Simulation summary

4H-SnSe2 in P63mc / r2SCAN and r2SCAN+rVV10 / ε_s 16 [experiment: SnSe2 (P-3m1): static permittivity 10 (along c, infrared reflectivity)]
orthorhombic CaCuO2 in Cmcm, No. 63 / r2SCAN and HSE06 / ε_s 12
tetragonal Nd2Mo2O7 in I4_1/a, No. 88 / r2SCAN+U and HSE06 / ε_s 26
ZnNi2F6 in P42/mnm / r2SCAN+U and HSE06 / ε_s 6
triclinic Mg2MnMoO6 in P1, No. 1 / r2SCAN+U and HSE06 / ε_s 19
rhombohedral ammonium beryllium borate fluoride (NH4Be2(BO3)F2) in R3, No. 146 / r2SCAN and r2SCAN+rVV10 / ε_s 5
WMoSe4 in P-6m2 / r2SCAN and r2SCAN+rVV10 / ε_s 12
cubic germanium(IV) nitride (Ge3N4) in I-43d, No. 220 / r2SCAN meta-GGA / ε_s 11 [experiment: Ge3N4 (phase not stated): static permittivity 6.5 (film)]
triclinic ordered Hf0.75Zr0.25O2 in P-1, No. 2 / r2SCAN meta-GGA / ε_s 18
tetragonal ordered Mg0.4Cd0.2Zn0.4Te in I-4m2, No. 119 / r2SCAN and r2SCAN+rVV10 / ε_s 9
CdI2-type GeI2 in P-3m1 / r2SCAN and r2SCAN+rVV10 / ε_s 42
Rb3AuSn4 in Pmmn / r2SCAN meta-GGA / ε_s 13
monoclinic sodium strontium orthoborate (NaSrBO3) in P2_1/c, No. 14 / r2SCAN meta-GGA / ε_s 9
monoclinic sodium hexachlorotitanate(III) (Na3TiCl6) in P2_1/c, No. 14 / r2SCAN+U and HSE06 / ε_s 9
monoclinic cadmium(II) hydroxide / r2SCAN meta-GGA / ε_s 7
rhombohedral ZnCoF6 in R-3, No. 148 / r2SCAN+U and HSE06 / ε_s 6
SrBi2HfO6 in R3 / r2SCAN meta-GGA / ε_s 34
rhombohedral beryllium sulphide (BeS) in R3m, No. 160 / r2SCAN meta-GGA / ε_s 7
orthorhombic Sr2SnS4 in Ama2, No. 40 / r2SCAN and r2SCAN+rVV10 / ε_s 11
monoclinic FeN2F2 in C2/m, No. 12 / r2SCAN+rVV10 and HSE06 / ε_s 4
orthorhombic ordered Ba0.5Sr1.5Sn in Pmc2_1, No. 26 / r2SCAN meta-GGA / ε_s 26
diopside (CaMgSi2O6) in C2/c / r2SCAN meta-GGA / ε_s 8 [experiment: static permittivity 8.6 (diopside)]
monoclinic KYW / r2SCAN meta-GGA / ε_s 13
Nd3Si2S8Br in C2/c / r2SCAN meta-GGA / ε_s 14